denningite-type MnO5Te2 (001) surface by r2SCAN+U => surface energy γ 0.65 J/m^2
Ba3KLa4O24V8 (100) surface in P4/mmm by r²SCAN => surface energy γ 1.24 J/m^2
BBe2CN (201) surface in Pmmn by r²SCAN => surface energy γ 0.68 J/m^2
BiTe6Tl9 (100) surface in I4/m by r2SCAN+rVV10 => surface energy γ 0.35 J/m^2